Calculated properties

formula, symmetry, system, functional, remark, isotropic hyperfine coupling constant of ¹⁷⁷Hf [MHz], dipolar ¹⁷⁷Hf hyperfine coupling constant T (A∥ = a_iso + 2T) [MHz]
monoclinic HfO2, P21/c, "C on O's site next to S on O's site, charge +1, spin 1/2, on the O site with 3 Hf at a mean 2.08 Å and the O site with 3 Hf at a mean 2.08 Å, about C1 symmetry, nucleus: Hf with 6 O at 2.04 to 2.23 Å and 1 C at 2.37 Å, 2.37 Å from the atom with the most spin", r²SCAN on HSE06 geometries, the isotropic part lacks core polarization, 61.7, 7.25
HfZrO4, Pc, "Al on Hf's site next to La on Hf's site, polar orthorhombic phase, Hf and Zr in alternate (001) planes, charge -1, spin 1/2, about C1 symmetry, nucleus: Hf with 7 O at 2.08 to 2.20 Å, 3.55 Å from the atom with the most spin", r²SCAN on HSE06 geometries, this charge is never the stable one; the isotropic part lacks core polarization, -12.5, 0.30